Computed values

* 1T-RhTe2 (P-3m1): PBE+rVV10L density of states within about 0.2 eV of the Fermi level 0.554 states/eV per atom, mean Fermi velocity 6.216 10⁵ m/s
* NbP (P-6m2): WC density of states within about 0.2 eV of the Fermi level 0.255 states/eV per atom, mean Fermi velocity 3.189 10⁵ m/s
* Ti-Al compound TiAl (P2/m), +3% shear deformation between [001] and [010]: rev-vdW-DF2 density of states within about 0.2 eV of the Fermi level 0.702 states/eV per atom
* ordered Ta1.5Nb1.5Pb (Pmm2): PW91 density of states within about 0.2 eV of the Fermi level 1.200 states/eV per atom
* Ca-Zn-Cu compound CaZn2Cu3 (Cmmm), uniaxial ε_[100] = +3%, ε_⊥ = 0: r2SCAN (remark: doubtful: the k-mesh, or the interpolation on it, may be too coarse) density of states within about 0.2 eV of the Fermi level 0.427 states/eV per atom
* ZrNbO4 (zirconium niobium oxide) (P4/mmm): PBE density of states within about 0.2 eV of the Fermi level 0.721 states/eV per atom
* Ti4AlSi3 (titanium aluminum silicide) (I4/mmm): r2SCAN density of states within about 0.2 eV of the Fermi level 0.512 states/eV per atom
* delta-WN (P-6m2), -2.25% (0001) biaxial strain: PW91 density of states within about 0.2 eV of the Fermi level 0.498 states/eV per atom, mean Fermi velocity 7.368 10⁵ m/s
* Mn2AlSb (manganese aluminum antimonide) (P21), uniaxial ε_[001] = +2%, ε_⊥ = 0: PBE density of states within about 0.2 eV of the Fermi level 0.546 states/eV per atom, spin polarisation near the Fermi level -36.82 %, largest spin moment on one atom 2.458 μB, energy relative to the unstrained cell 3.262 meV/atom, uniaxial stress, positive in tension 3.411 GPa
* MoTi3Si3Ge (Pmm2), +2.4% biaxial strain in (100), no Poisson relaxation: PBEsol density of states within about 0.2 eV of the Fermi level 0.630 states/eV per atom, energy relative to the unstrained cell 14.96 meV/atom, mean in-plane stress, positive in tension 7.079 GPa
* Pb2HfNbO6 (lead hafnium niobium oxide) (P4/mmm): PBEsol density of states within about 0.2 eV of the Fermi level 0.333 states/eV per atom
* Si2GeC (P-4m2), [110] axis strained uniaxially by +0.8%: GFN1-xTB (tight binding) density of states within about 0.2 eV of the Fermi level 0.102 states/eV per atom, energy relative to the unstrained cell 0.378 meV/atom, uniaxial stress, positive in tension 1.009 GPa